Calculated properties

Task: estimate the PBEsol + defect scattering theory result for a defect pair of O in an interstitial position and a missing Al atom in Au-Al compound AuAl [P2$_{1}$/m] (aluminum vacancy on the 2e site, nearest neighbour Au at 2.61 Å, β = 92°) (remark: not checked against measurements; only metastable, as the same atoms are lower as a pair).
Answer: direction-averaged residual resistivity per atomic percent in the dilute limit 27.8 μΩ cm per at.%

Q: What does r²SCAN + defect scattering theory give for C at a vacancy of Cu near Cu on Al's site in Cu-Al compound Cu$_{3}$Al [Pmmn] (cell chosen so that a < b) (remark: not checked against measurements; another form has nearly the same energy)?
A: The direction-averaged residual resistivity per atomic percent in the dilute limit is 13.1 μΩ cm per at.%, the a-axis residual resistivity per atomic percent in the dilute limit is 10.3 μΩ cm per at.%, the b-axis residual resistivity per atomic percent in the dilute limit is 14.8 μΩ cm per at.% and the dilute-limit defect resistivity per at.% for current along c is 14.3 μΩ cm per at.%.

Q: What does r²SCAN + defect scattering theory give for a defect pair of C in an interstitial position and a missing Zr atom in ZrSi$_{2}$ (zirconium silicide) [Cmcm] (remark: not checked against measurements)?
A: The direction-averaged residual resistivity per atomic percent in the dilute limit is 81.1 μΩ cm per at.%, the a-axis residual resistivity per atomic percent in the dilute limit is 54.3 μΩ cm per at.%, the b-axis residual resistivity per atomic percent in the dilute limit is 130 μΩ cm per at.% and the dilute-limit defect resistivity per at.% for current along c is 58.8 μΩ cm per at.%.